{"formula": "a rearranged form of amorphous SiO2 with OH, after replacing 4.1 OH per nm² by Cl", "case": "1.45 nm² cell", "xc": "r²SCAN+rVV10", "remark": "a rebuilt layer, which a real surface needn't reach; from a provisional projection; one patch of a glass that a learned potential made", "mean ICOHP per Cl–Si bond, added Cl with 1 Si neighbours [eV]": -8.37, "avg. Cl-Si bond order from ICOBI, added Cl on 1 Si": 0.93}
{"formula": "low-density non-crystalline InGaZnO4 (mass density 4.75 g/cm³)", "case": "Ga atom (bonded to 4 O; 3.70 Å from the defect) at an O vacancy (charge +2; the missing O was bonded to 1 In and 2 Zn; nearest metals In at 2.3 Å, Zn at 2.5 Å, Zn at 2.8 Å, Ga at 3.2 Å and Ga at 3.4 Å)", "xc": "LAK on r²SCAN geometries", "remark": "such values missed their lab check; a learned potential made the glass; the sign means little, as η is near 1", "C_Q(⁷¹Ga) [MHz]": 13.6}